Computed values

PtAg<sub>2</sub>Cu<sub>3</sub> (Pmmm, #47), Li at the Ag position (Li<sub>Ag</sub>), 1 out of 12 by r2SCAN+D3(BJ) → substitution energy -0.90 eV
YNi<sub>5</sub>B<sub>2</sub> (Immm, #71), Zr at the Y position (Zr<sub>Y</sub>), 1 out of 4 by vdW-DF3-opt1 → substitution energy -0.03 eV
scheelite-type barium tungstate, Ni at the W position (Ni<sub>W</sub>), 1 out of 8 by PBEsol → substitution energy 10.67 eV
HfVSi<sub>2</sub>O<sub>7</sub> (C2, #5), N at the O position (N<sub>O</sub>) (site 1 of 4), 1 out of 21 by r2SCAN+D3(BJ)-ATM → substitution energy 3.53 eV